First-principles data

| Compound | Symmetry | Method | Calculated energy difference ΔEg between the smallest direct and fundamental band gaps using the optimally tuned (OT) hybrid [eV] |
|---|---|---|---|
| Sn₂OF₂ | C2/m, monoclinic | an optimally tuned hybrid (PBE-based, with a spin-orbit correction) | 0.15 |
| Li₂MgSnS₄ | I4̄, tetragonal | an optimally tuned hybrid (PBE-based, with a spin-orbit correction) | 0.00 |
| PbPo(BO₃)₂ | R3̄, rhombohedral | an optimally tuned hybrid (PBE-based, with a spin-orbit correction) | 0.08 |
| Ga₄Al₂O₉ | P3̄c1, trigonal | an optimally tuned hybrid (PBE-based, with a spin-orbit correction) | 0.17 |
| In3Se3Br | P3m1 | an optimally tuned hybrid (PBE-based, with a spin-orbit correction) | 0.01 |
| KAu(SH)2 | C2 | an optimally tuned hybrid (PBE-based, with a spin-orbit correction) | 0.00 |
| Zr(BO₃)F | Pmma, orthorhombic | an optimally tuned hybrid (PBE-based, with a spin-orbit correction) | 0.32 |
| TaSbO₄ | Pna2₁, orthorhombic | an optimally tuned hybrid (PBE-based, with a spin-orbit correction) | 0.01 |